DFT results

Formula	System	Functional	Remark	Core-level Ru 3d5/2 binding-energy shift (relative to the substrate's own line) [eV]
bare RuAl(110)	surface Ru atom (bonded to H, 6 Al and 4 Ru; level with the adsorbate-free surface's top heavy atom) beside reacted SiMe3(NHSiMe3) (split into C5H16NSi2 (on Ru) and CH3 (on Ru)), coverage 1.00 per nm²	RPBE ΔSCF on r2SCAN+rVV10 geometries	its lab check passed, but had no case like this; other products may be lower	-0.16